First-principles data

At the optB88-vdW on rev-vdW-DF2 geometries level, an ordered monolayer of C6H6O (R-OH → RO* + ½ H2, R = phenyl) on clean Au(111) single-crystal surface (remark: not checked against measurements; without the herringbone reconstruction; a small difference, which magnifies errors) shows a differential reaction energy per molecule from 3.43 to 3.92 molecules/nm² (negative = favorable) of 0.0 eV and a differential reaction energy per molecule from 3.92 to 4.58 molecules/nm² (negative = favorable) of 0.4 eV.

According to r2SCAN+rVV10, the GaN(0001) surface with 3/4 ML OH and 1/4 ML H2O atop Ga, after substitution of Br for 8.6 OH per nm² (surface unit cell of 1.05 nm²) (remark: a rebuilt layer, which a real surface needn't reach; the polar slab has an unscreened field; the starting surface has a lower form) has a mean Bader charge of added Br bonded to 1 Ga of -0.52 e and an average Br–Ga bond length of added Br bonded to 1 Ga of 2.318 Å.

At the r2SCAN-D4//ωB97X-D3(BJ) level, the gas-phase dissociation MnCp(CO)2(PH3) → MnCp(CO)2 + PH3 (remark: not checked against measurements; the double hybrid and the other functionals disagree; a ground state's spin is unsure) shows a D_0 of 1.73 eV.

At the r2SCAN molecular dynamics level, a lattice F atom given an initial recoil energy in AlF3 (α-AlF3, 2 Al neighbours, 176-atom supercell at 0 K, PKA ≈3° off a bond axis pointing towards that neighbour, 3° from the closest bond direction, 124° from c, impact parameter 0.1 Å with the Al atom 1.8 Å ahead) shows a maximum PKA displacement at a recoil energy of 11.9 eV of 0.67 Å, a maximum PKA displacement at a recoil energy of 17.2 eV of 0.75 Å, a maximum PKA displacement at a recoil energy of 24.8 eV of 0.82 Å, a maximum PKA displacement at a recoil energy of 29.7 eV of 0.86 Å, a maximum PKA displacement at a recoil energy of 35.7 eV of 0.90 Å and a maximum PKA displacement at a recoil energy of 42.8 eV of 0.94 Å.

According to RPBE//r2SCAN+rVV10, the reaction O-H* + O-In(OH)2* → (O)2In(OH)* + H2O (condensation; following O-H* + InMe3 → O-InMe2* + CH4 and then O-InMe2* + H2O → O-InMe(OH)* + CH4 and then O-InMe(OH)* + H2O → O-In(OH)2* + CH4; the grafted In is bonded to one O and one OH of the surface) on hydroxylated bixbyite In2O3(111) with 3.4 bridging OH/nm² (surface cell area 1.78 nm²) (remark: not checked against measurements) has a reaction energy including product desorption, at the best site found of 0.90 eV.

At the LDA on r2SCAN+rVV10 geometries level, (001)-oriented polar orthorhombic Hf0.5Zr0.5O2 (space group Pca2_1) between short-circuited nitrogen-terminated TiN(111) electrodes (cation-ordered monodomain film of 10 cation layers, rocksalt TiN electrodes strained to the film lattice, sharp interfaces, P relative to cubic fluorite) (remark: the same calculation in HSE06 missed its lab check; an electrode reconstructed) shows an electron Schottky barrier height with polarization pointing away from the interface of 2.28 eV, an electron Schottky barrier height with polarization pointing toward the interface of 3.81 eV, a Φp (P pointing away from the interface) of 1.72 eV and a hole injection barrier at the electrode to which the polarization points of 0.20 eV.

According to r2SCAN, a Zn atom (bonded to 4 O; 3.68 Å from the defect) at an O vacancy (charge 0; the missing O was bonded to 3 In and 1 Zn; nearest metals In at 2.2 Å, In at 2.3 Å, Zn at 2.4 Å, Zn at 3.2 Å and Zn at 3.2 Å) in amorphous 2:1:3 indium-gallium-zinc oxide (remark: such values missed their lab check; a learned potential made the glass; it may ionize in a larger cell; includes a lasting rearrangement of the glass) has a C_Q(⁶⁷Zn) of -19.9 MHz and a ηQ of 0.06.

According to PBE0-D3(BJ)/SMD//B3LYP-D4, the aqueous cleavage of the Hf-N bond of Hf(NH2)3-NHHf(NH2)3 (a cluster model of a nitrogen-rich nitride of Hf) by F⁻ (3 further explicit waters, etchant at 1 mol/L, a path on which the metal first binds the new group) (remark: this method missed its lab check; includes the metal's uptake of water; the metal may hold too few waters; forms with a further bridge, which can be much lower, were left out) has a free-energy difference at 25 °C (first intermediate, with the bond intact and a non-water entering group attached to the metal, minus separated reactants) of -300.7 kJ/mol, a free energy of the hydrogen-transfer transition state TS2 with respect to the isolated reactants at 25 °C of -277.4 kJ/mol, a ΔG(separated reactants → Int2) at 25 °C, with the bond still intact and a new ligand other than water on the metal of -282.4 kJ/mol and a Gibbs energy ΔG of the Hf–N bond-breaking transition state TS3 at 25 °C referenced to infinitely separated reactants of -250.7 kJ/mol.

At the PBEsol level, W_3 cluster on the clean InP(110) surface (putative global minimum, including any reaction with the surface) (remark: the same calculation in r2SCAN+rVV10 missed its lab check; may include a change of the surface itself; an atom lies within the surface; the lowest form lies wholly beneath the top layer; it reacts with the surface, and a lower structure may well be missing) shows an energy per metal atom referenced to the bulk phase of the metal of 1.69 eV and an energy released per atom on forming the adsorbed cluster from free gas-phase atoms (positive if exothermic) of 7.46 eV.

According to ωB97M-V with measured sublimation enthalpies, the reaction 1/4 [CuCl]4(g) + 1/2 HCOOH(g) → Cu(s) + 1/2 CO2(g) + HCl(g) (remark: this method missed its lab check) has a reaction enthalpy at 298 K of -0.01 eV.

According to harmonic transition-state theory on RPBE//rev-vdW-DF2, AlH(CH3O)(ads) → Al(CH3O)(ads) + H(ads) on Al-terminated D023-ZrAl3(110) has a decadic logarithm of the forward rate coefficient in s⁻¹ at 200 °C of 6.5, a decadic logarithm of the forward rate coefficient in s⁻¹ at 300 °C of 7.6, a decadic logarithm of the forward rate coefficient in s⁻¹ at 400 °C of 8.4 and a log10 kb (s⁻¹ per site, unit coverages) at 300 °C of 11.6.

At the transition-state theory on PBEsol with r2SCAN+rVV10's prefactor level, one adsorbed In atom on an W(100) substrate (remark: the same calculation in r2SCAN+rVV10 missed its lab check on barriers) shows a k_hop,2 per path, second-easiest direction (T = 25 °C) of 7.1e-08 s⁻¹, a k_hop,2 per path, second-easiest direction (T = 100 °C) of 0.00066 s⁻¹, a k_hop,2 per path, second-easiest direction (T = 250 °C) of 22 s⁻¹ and a k_hop,2 per path, second-easiest direction (T = 400 °C) of 7000 s⁻¹.

At the HSE06 on r2SCAN geometries level, interstitially incorporated Sn in amorphous LaAlO3 (defect charge +2, EF at mid-gap, mean over cells (lowest-energy site in each)) (remark: not checked against measurements; a learned potential made the glass) shows a solution energy relative to an isolated Sn atom of -2.36 eV.

According to r2SCAN, an As vacancy with added H near the interface of Al2O3 on As-terminated GaAs(001) (0.7 Å into the GaAs from interface 1, the upper As-terminated (001) face of GaAs against Al2O3) (remark: one site in one model; one charge is only metastable; its depth differs with its charge; the same calculation in HSE06 missed its lab check) has a thermodynamic charge transition level ε(+2/0) referenced to the GaAs valence band maximum of -0.48 eV and a thermodynamic charge transition level ε(+1/0) referenced to the GaAs valence band maximum of -1.29 eV.

According to r2SCAN+rVV10, the reaction N-Ta(NtBu)(NEt2)2* + NH2 → N-Ta(NtBu)(NEt2)(NEtCHMe)* + NH3 (hydrogen abstraction by a radical; following N-H* + Ta(NtBu)(NEt2)3 → N-Ta(NtBu)(NEt2)2* + HNEt2; the grafted Ta is bonded to one N of the surface) on θ-TaN(0001), with a full layer of NH in the places of the next N (0.89 nm² cell) (remark: not checked against measurements; a structure isn't fully relaxed; its electronic state is in doubt) has an apparent activation energy (TS relative to the separated reactants) of -0.22 eV.

At the PBEsol level, the band of the bend of OH bonded to Si (mixed with the antisymmetric Si-O stretch of OH bonded to Si; the 2nd highest in wavenumber of 3 such; one mode per cell) at the reacting site after the step (O)2Hf(NEtMe)2* + H2O → (O)2Hf(NEtMe)(OH)* + HNEtMe (earlier: Hf(NEtMe)4 binds at O-H and loses NEtMe as HNEtMe, then the grafted group loses NEtMe as HNEtMe to another O-H) on amorphous SiO2 slab bearing 4.1 OH per square nanometer of surface (1.5 nm² supercell) (remark: not checked against measurements; one small patch, and a learned potential made the glass; the product may have lower forms; rough, from few k-points) shows an infrared intensity per cell, sum of the two in-plane polarizations of 73 km/mol.